ScAg₂Zn in #63, (001)-oriented surface, 4.6 Å film by DFT-r2SCAN → work function Φ 4.0 eV